DFT results

Within HSE06, the (100) surface of Al5PSb4 (I-4) (19.0 Å film) (remark: doubtful: it includes the strain energy of another functional's geometry) is found to have a surface energy γ of 1.1 J m⁻².
Within r²SCAN, Bi substituting for Y in CsYZnTe3 (Cmcm) (1 in 6) is found to have a ΔE_sub of 3.9 eV.